{"compound": "Sc2HfTe4", "space_group": "Cmmm", "method": "r2SCAN", "lowest optical phonon at the zone centre (negative if imaginary) [cm⁻¹]": 38.87}
{"compound": "IrGe", "space_group": "P6_3/mmc, hexagonal", "method": "PBEsol", "lowest optical phonon at the zone centre (negative if imaginary) [cm⁻¹]": 78.85}
{"compound": "CdGe2As2", "space_group": "R-3m, rhombohedral", "method": "rVV10", "lowest optical phonon at the zone centre (negative if imaginary) [cm⁻¹]": 53.62}
{"compound": "δ-Al3Ni2", "space_group": "P-3m1, trigonal", "system": "under +2.25% shear between [0001] and [11-20]", "method": "MEAM (force field)", "lowest optical phonon at the zone centre (negative if imaginary) [cm⁻¹]": 201.0}
{"compound": "ordered Ta0.5Nb0.5W3", "space_group": "P4/mmm, tetragonal", "method": "HSE06", "lowest optical phonon at the zone centre (negative if imaginary) [cm⁻¹]": 130.6}
{"compound": "LaAuO2", "space_group": "R-3m, rhombohedral", "system": "+1% equibiaxial strain in (0001)", "method": "r2SCAN", "lowest optical phonon at the zone centre (negative if imaginary) [cm⁻¹]": 80.93}
{"compound": "LiSr2AgP2", "space_group": "P-6m2, hexagonal", "method": "PBEsol", "lowest optical phonon at the zone centre (negative if imaginary) [cm⁻¹]": 90.14}
{"compound": "Ta3Al2", "space_group": "P4/mbm, tetragonal", "method": "PET-MAD-S 1.6 (machine-learned potential)", "lowest optical phonon at the zone centre (negative if imaginary) [cm⁻¹]": 82.14}
{"compound": "BaSWO6", "space_group": "P3", "method": "PET-OMAD-S+D3(BJ) (machine-learned potential)", "lowest optical phonon at the zone centre (negative if imaginary) [cm⁻¹]": 64.34}
{"compound": "Sr2BeAs2", "space_group": "Cmc2_1, orthorhombic", "method": "r2SCAN", "lowest optical phonon at the zone centre (negative if imaginary) [cm⁻¹]": 66.81}
{"compound": "ordered W2Si0.25Ge0.75", "space_group": "P422, tetragonal", "method": "r2SCAN", "lowest optical phonon at the zone centre (negative if imaginary) [cm⁻¹]": 85.12}
{"compound": "NaFeS3", "space_group": "R-3, rhombohedral", "system": "+2% equibiaxial strain in (0001)", "method": "r2SCAN", "lowest optical phonon at the zone centre (negative if imaginary) [cm⁻¹]": 82.20}
{"compound": "SrCaNBr", "space_group": "P-3m1", "system": "on the lattice of SrCaNI", "method": "PBEsol", "lowest optical phonon at the zone centre (negative if imaginary) [cm⁻¹]": 36.06, "mean electronic relative permittivity": 4.995, "long-wavelength refractive index (mean over directions)": 2.235, "birefringence (extraordinary less ordinary index)": -0.046}
{"compound": "Sc2InO", "space_group": "R-3m, rhombohedral", "method": "HISS", "lowest optical phonon at the zone centre (negative if imaginary) [cm⁻¹]": 106.7}
{"compound": "ordered Au2Sn0.5Si0.5Bi2", "space_group": "Pm, monoclinic", "method": "PBEsol", "lowest optical phonon at the zone centre (negative if imaginary) [cm⁻¹]": 11.58}
{"compound": "LaH2Br", "space_group": "R-3m, rhombohedral", "system": "under 3 GPa", "method": "r²SCAN+D3(BJ)", "lowest optical phonon at the zone centre (negative if imaginary) [cm⁻¹]": 48.46}
{"compound": "NbCr2C2", "space_group": "R-3m, rhombohedral", "system": "+1.5% uniaxial deformation along [1-100]", "method": "SevenNet-l3i5 (machine-learned potential)", "lowest optical phonon at the zone centre (negative if imaginary) [cm⁻¹]": 139.2}
{"compound": "Ge5C", "space_group": "P3m1, trigonal", "method": "LDA", "lowest optical phonon at the zone centre (negative if imaginary) [cm⁻¹]": 60.70}
{"compound": "Cu2NiSiO4", "space_group": "P2/m, monoclinic", "system": "+1.6% uniaxial deformation along [001]", "method": "MACE-MPA-0 (machine-learned potential)", "lowest optical phonon at the zone centre (negative if imaginary) [cm⁻¹]": 97.99}
{"compound": "ordered Al0.5Ga0.5Sb0.75As0.25", "space_group": "P3m1, trigonal", "method": "SevenNet-0 (machine-learned potential)", "lowest optical phonon at the zone centre (negative if imaginary) [cm⁻¹]": 37.57}
{"compound": "ordered Mg0.2Zn0.8S0.8Se0.2", "space_group": "R3m, rhombohedral", "system": "(0001)-plane biaxial strain: +3%, cell clamped out of plane", "method": "r2SCAN", "lowest optical phonon at the zone centre (negative if imaginary) [cm⁻¹]": 44.76, "mean electronic relative permittivity": 5.244, "long-wavelength refractive index (mean over directions)": 2.290, "birefringence (extraordinary less ordinary index)": -0.047}
{"compound": "SrCuSeF", "space_group": "P4/nmm, tetragonal", "system": "at the lattice parameters of SrCuSF", "method": "PBEsol", "lowest optical phonon at the zone centre (negative if imaginary) [cm⁻¹]": 70.38}
{"compound": "La2Sr2S3OCl2", "space_group": "Pm, monoclinic", "method": "MACE-MPA-0 (machine-learned potential)", "lowest optical phonon at the zone centre (negative if imaginary) [cm⁻¹]": 44.87}
{"compound": "CuSc2AsS2", "space_group": "I-4m2, tetragonal", "method": "HSE06", "lowest optical phonon at the zone centre (negative if imaginary) [cm⁻¹]": 48.94}